Cu8CoV7O32 [Fmm2] / r2SCAN+U+rVV10 / E_f: -1.36 eV atom⁻¹